We ran r2SCAN with semicore states on an O atom (bonded to 3 In and 1 Ga at 1.90 to 2.62 Å) in amorphous indium gallium zinc oxide with an atomic ratio of In:Ga:Zn = 2:3:1 (defect-free, quenched sample 2) (remark: such values missed their lab check; a learned potential made the glass) and found that its ¹⁷O QCC (C_Q) is 4.21 MHz.